DFT results

Q: What does HSE06 give for a Mo-for-Ga substitution (Mo_Ga) in zinc-blende GaP in F-43m, no. 216 (defect charge of -1) (remark: from a small supercell, whose images affect the defect strongly)?
A: The d(Mo–P) for the 4 closest P atoms is 2.34 Å and the harmonic molybdenum–phosphorus stretch constant for the 4 closest phosphorus atoms is 10.2 eV/Å².